Formula & Space group & Case & Method & Result \\
\hline
Hf2N & P42/mnm & -1.2% biaxial strain in the (110) plane & DFT (PBE) & electronic density of states near the Fermi level (within about 0.2 eV) 0.407 states/eV per atom \\
BaWGe & P4/nmm & on the lattice of BaMnGe & DFT-LDA & electronic density of states near the Fermi level (within about 0.2 eV) 0.735 states/eV per atom \\
Al$_3$MoTi$_4$ & Cm & biaxial ε$_∥$ = -1%, (100) plane & DFT (PBE) & electronic density of states near the Fermi level (within about 0.2 eV) 0.798 states/eV per atom \\
CHfN$_2$Nb$_2$ & I4/mmm & - & DFT (PBEsol) & electronic density of states near the Fermi level (within about 0.2 eV) 0.421 states/eV per atom; polarization-averaged intraband plasma energy 8.387 eV; free-carrier plasma energy in the ab plane 8.507 eV; Drude plasma energy ħω_p along the c axis 8.143 eV; directionally averaged resistivity–mean free path product 6.065 10⁻¹⁶ Ω m²; basal-plane resistivity scaling figure of merit (ρ$_{0λ}$) 6.016 10⁻¹⁶ Ω m² \\
ordered NiGe$_{0.5}$Si$_{0.5}$ & Pmn2$_1$ & biaxial ε$_∥$ = +2%, (010) plane & DFT (PBE) & electronic density of states near the Fermi level (within about 0.2 eV) 0.334 states/eV per atom; strain energy per atom 7.068 meV atom⁻¹; average in-plane stress (σ$_{xx}$ + σ$_{yy}$)/2 (tensile > 0) 4.169 GPa \\
BaO$_2$SV & Pmm2 & +1.5% [010] uniaxial strain & DFT (PBEsol) & electronic density of states near the Fermi level (within about 0.2 eV) 0.437 states/eV per atom; spin polarization near the Fermi level 77.67 %; largest local magnetic moment (spin contribution) 0.720 μB \\
AsInPd$_2$ & Pmn2$_1$ & - & DFT-LDA & electronic density of states near the Fermi level (within about 0.2 eV) 0.277 states/eV per atom \\
AlCoRhTi & Pmmm & - & LAK & electronic density of states near the Fermi level (within about 0.2 eV) 0.306 states/eV per atom; mean Fermi velocity ⟨v$_F$⟩ 4.314 10⁵ m/s; spin polarization near the Fermi level 86.45 %; largest local magnetic moment (spin contribution) 1.362 μB \\